DFT results

| formula | system | method | minimum bond length from adsorbed-species hydrogen to surface rhodium [Å] |
|---|---|---|---|
| atomic H adsorbed on Rh(111) precovered with 4.0 I per nm² | 1.01 nm² cell | rev-vdW-DF2 | 1.81 |